Calculated properties

unsupported (100) nanosheet comprising 6 cationic layers of antipolar Pbca-HfO2, Miller indices referred to a 10.0 × 5.2 × 5.0 Å cell, under +3% biaxial strain, clean surfaces
functional: r2SCAN+rVV10
remark: not checked against measurements; it may have no barrier to the lower form; only metastable; the k-mesh can miss a band edge
ionization energy averaged over both surfaces: 7.45 eV
electron affinity χ (two-surface average): 3.30 eV
calculated energy band gap (counting any surface states): 4.15 eV

rhombohedral AlF3, substitutional Be impurity at the Al site
functional: r2SCAN meta-GGA
number of unpaired spins in charge state 0: 1
number of unpaired spins in charge state -1: 0.0

α-cristobalite SiO2(101) surface with 4.9 single silanol groups per nm², Hf atom (in Cl2HHfO; bonded to O and 2 Cl, and to 2 O of the surface) of the adsorbed product of the step O-HfCl3* + H2O → O-HfCl2(OH)* + HCl (earlier: HfCl4 binds at O-H and loses Cl as HCl), θ = 0.61 nm⁻²
functional: HSE06 ΔSCF on r2SCAN+rVV10 geometries
remark: not checked against measurements; the product may have lower forms; less sure for a transition metal in a compound
Hf 4f7/2 chemical shift referenced to the hafnium atom bonded to 4 Cl in the free HfCl4 molecule: -0.94 eV

polar Pca2_1 Hf0.5Zr0.5O2(001) slab between the (110) faces of two vanadium electrodes shorted together, film: 8 cation layers, ordered alloy, single domain, electrodes: BCC V strained to film, interfaces: abrupt, polarization reference: cubic fluorite
functional: PBEsol on r2SCAN+rVV10 geometries
remark: the same calculation in HSE06 missed its lab check
EC − EF at the interface that the polarisation points away from: 0.89 eV
Φn (P pointing toward the interface): 0.48 eV
EF − EV at the interface that the polarisation points away from: 3.15 eV
hole injection barrier at the electrode to which the polarization points: 3.56 eV

antipolar orthorhombic Pbca Hf0.5Zr0.5O2 with a cerium cation fraction of 6.25%, in-plane cell vectors of the polar phase's (111) plane scaled by 0% biaxial strain, own orientation of lowest energy, one special quasi-random Hf15Zr15Ce2O64 cell
functional: r2SCAN+rVV10
cell volume normalized per cation site: 33.82 Å3
average biaxial film stress σf (compressive negative): 0.7 GPa

LiPt (P-6m2)
functional: RPBE
remark: not checked against measurements
AFS (sum of spin-up and spin-down): 30.9 Å⁻²
vF (Fermi-surface average): 9.03 ×10⁵ m/s
N(EF): 0.320 states/(eV atom)

gas-phase electron–MoOCl collision process yielding the MoO⁺ fragment ion, a neutral Cl atom and 2 free electrons
functional: ωB97M-V//ωB97X-D3(BJ)
remark: not checked against measurements; a ground state's spin is unsure
thermochemical threshold Eth(0 K): 12.27 eV

gaseous As(SH)3⁺, doublet, cation of: tris(sulfanyl)arsine
functional: ωB97X-D3(BJ)
As(center)–S(ligand) distance: 2.162 Å
smallest angle between two As–S bonds at the same As atom: 107 °
θ_max(S–As–S): 108 °

Si(OEt)4 adsorbed on bare anatase TiO2(101), coverage 0.52 per nm², reacted: split into SiC6H15O3 (on O and Ti) and C2H5O (on Ti), 1 Si-O bond opened
functional: r2SCAN+rVV10
remark: not checked against measurements; other products may be lower
reaction energy for chemisorption from the gas, with reaction at the surface (negative = exothermic): -2.26 eV

gas-phase reaction GaMeF2 → GaMeF + F
functional: a collision-limit estimate on ωB97M-V//PBE0-D3(BJ)
remark: not checked against measurements
upper limit of log10 k∞ (k∞ in s⁻¹) at 200 °C: -41.3
upper limit of log10 k∞ (k∞ in s⁻¹) at 300 °C: -31.1
upper limit of log10 k∞ (k∞ in s⁻¹) at 400 °C: -23.9

restructured pre-fluorinated monoclinic ZrO2(-111) carrying F, following adsorption of 3.0 HF molecules per nm², surface area of 1.33 nm² per cell
functional: r2SCAN+rVV10
remark: a rebuilt layer, which a real surface needn't reach; from a provisional projection
average ICOHP of intact back bonds to F and O before modification, for surface Zr that bonds to 1 added F: -3.76 eV
average ICOHP of intact back bonds to F and O after modification, for surface Zr bonded to 1 added F: -3.59 eV

amorphous InGaZnO4 with a surface OH density of 6.9 nm⁻², surface Ga atom (bonded to 4 O, and to N of the adsorbate; 1.0 Å below the adsorbate-free surface's top heavy atom) beside the adsorbed product of the step O-H* + Hf(NMe2)4 → O-Hf(NMe2)3* + HNMe2, θ = 0.86 nm⁻²
functional: HSE06 ΔSCF on r2SCAN+rVV10 geometries
remark: its lab check passed, but had no case like this; one small patch, and a learned potential made the glass; the surface is metastable, as it has a lower form; its calibration, in a metal, may not carry over; the product may have lower forms
gallium 2p3/2 ionisation energy referred to the adsorbate-free surface's vacuum level after calibration against a single measured line: 1122.01 eV

polar-oriented Al0.25Ga0.75N with Si3N4 overlayers, N atom (bonded to 1 H at 1.01 Å and 2 Si at 1.68 to 1.72 Å; 3.6 Å from the defect's centre; 3.2 Å into the amorphous Si3N4 from the interface at the metal face (0001) of Al0.25Ga0.75N) at an N vacancy (charge +1; 3.4 Å into the amorphous Si3N4 from the interface at the metal face (0001) of Al0.25Ga0.75N) in a stack
functional: PBEsol ΔSCF on HSE06 geometries
remark: atoms' shifts narrowly missed their lab check; one small model of the interface; includes this model's interface dipole
N 1s core-level shift relative to the mean binding energy inside defect-free Al0.25Ga0.75N: 0.47 eV
initial-state contribution to the N 1s core-level shift relative to the mean line position inside defect-free Al0.25Ga0.75N: -0.55 eV
core-hole relaxation part of the N 1s chemical shift with respect to the mean line inside the defect-free Al0.25Ga0.75N: 1.02 eV

V_O with added N near the a-Al2O3/a-In3GaZn2O8 interface, 0.4 Å from interface 2 on the amorphous Al2O3 side
functional: r2SCAN meta-GGA
remark: one site in one model; includes a wider rearrangement of the stack; the same calculation in HSE06 missed its lab check
trap energy ET − EV for the +4/+2 transition, with respect to the a-In3GaZn2O8 valence band: 0.66 eV
trap energy ET − EV for the +2/-1 transition, with respect to the a-In3GaZn2O8 valence band: 0.85 eV

N-site vacancy defect within a 180° ferroelectric domain wall lying in the (10-10) plane of wurtzite GaN, zigzag inversion domain boundary (IDB*), charge state q = +1, one defect per 99 Å² of wall, planar wall motion
functional: HSE06 on r2SCAN+rVV10 geometries
remark: not checked against measurements
activation energy for motion of an equal area of pristine domain wall: 3.425 eV

reaction Ru(acac)2(CO)2* → Ru(acac)2(CO)* + CO* on Ru(0001), acac: acetylacetonate
functional: optB88-vdW//rev-vdW-DF2
remark: this method puts whole depositions too far uphill
surface reaction energy ΔE, each adsorbate in its own cell: -1.33 eV